With r2SCAN+rVV10, we obtain for Cs3Hg2Cl7 (I4/mmm) an energy above the convex hull of 0.0 meV per atom, a cohesive energy of 2.73 eV/atom, a ρ of 4.55 g/cc and a formation enthalpy with spin-orbit coupling of -1.640 eV/atom.
Calculations on langbeinite-type Cs2Mg2W3O12 with r2SCAN yield a ΔE(VB1–VB2) of 0.00 eV.